First-principles data

Am2ON (R-3m) by r2SCAN -> wavelength (dip in reflectance) 620 nm, reflectance (dip in reflectance) 27 %
Ca2MgZn4Al3 (P-4m2) by r2SCAN -> wavelength (dip in reflectance) 620 nm, reflectance (dip in reflectance) 53 %
Dy4Rh7Ge6 (Im-3m) by r2SCAN -> wavelength (dip in reflectance) 450 nm, reflectance (dip in reflectance) 44 %
In2Po3 (Imm2) by r2SCAN+rVV10 -> wavelength (dip in reflectance) 420 nm, reflectance (dip in reflectance) 35 %
AgPdTe (P4/nmm) by r2SCAN -> wavelength (dip in reflectance) 700 nm, reflectance (dip in reflectance) 9 %
RuRhAl2 (P4/mmm) by r2SCAN -> wavelength (dip in reflectance) 660 nm, reflectance (dip in reflectance) 35 %
LaIrSb (Pnma) by r2SCAN -> wavelength (dip in reflectance) 560 nm, reflectance (dip in reflectance) 38 %
MgPt2Al (Fm-3m) by r2SCAN -> wavelength (dip in reflectance) 510 nm, reflectance (dip in reflectance) 45 %